[HSE06 hybrid DFT] CaH2 (calcium hydride) (Fm-3m), (110) facet, 11.4 Å slab: electron affinity = 1.69 eV
[r²SCAN+rVV10] Bi2Se3 (bismuth selenide) (Pnma), (100) facet, 11.7 Å slab: electron affinity = 4.25 eV
[GGA-PBEsol] (100)-oriented Cd3 S1 Se1 Te1 surface (Imm2), 6.6 Å slab: electron affinity = 4.24 eV
[vdW-DF-C09] Li4AgCuSb2 (lithium silver copper antimonide) (R3m), (11-20) facet, 9.2 Å slab: electron affinity = 3.11 eV
[GGA-PBEsol] (11-20)-oriented Be1 S2 Se1 Zn2 surface (P3m1), 5.6 Å slab: electron affinity = 3.91 eV
[r2SCAN meta-GGA] HfSSe (P3m1), sheet, 3 layers (remark: doubtful): electron affinity = 5.05 eV
[PBE+D3] LiBaGaP2 (I-4m2), (100) surface, 7.9 Å film: electron affinity = 3.83 eV
[GGA-PBE] InGaAl2N4 (indium gallium aluminum nitride) (P3m1), (11-20) facet, 4.9 Å slab: electron affinity = 4.30 eV
[GGA-PBEsol] HfZrSe4 (I-4m2), (100) surface, 7.9 Å film (remark: doubtful: the cell's symmetry or starting geometry may have kept it from a lower structure): electron affinity = 5.06 eV
[HSE06 hybrid DFT] anatase-type SnO2 (I41/amd), (001) surface, 10.4 Å film (remark: doubtful: the step to a band edge, which was taken from another method's bands, may not hold here): electron affinity = 6.43 eV; vs lab value: SnO2 (rutile, P42/mnm): electron affinity 4.5 eV (approximate, from conduction band minimum versus vacuum)
[r²SCAN+D3(BJ)] tetradymite-type Bi2Te2Se (R-3m), isolated sheet, layer count 1: electron affinity = 4.47 eV
[r²SCAN+rVV10] WMoSe4 (tungsten molybdenum selenide) (Pmmn), isolated sheet, layer count 2: electron affinity = 3.94 eV
[PBE+D3(BJ)] hexagonal GaS, isolated sheet, layer count 4: electron affinity = 3.97 eV
[GGA-PBEsol] SrSnP (strontium tin phosphide), (001)-oriented film, ≈9-Å-thick layer with the outermost Sn substituted by In, indices in the ordered crystal's lattice basis: electron affinity = 4.56 eV
[PBE+D3] ZnSnO3 (zinc tin oxide) (C2/m), (100) facet, 10.4 Å slab: electron affinity = 5.14 eV
[DFT-LDA] HfZrSn2S8 (hafnium zirconium tin sulfide) (Pm), isolated sheet, layer count 2: electron affinity = 5.67 eV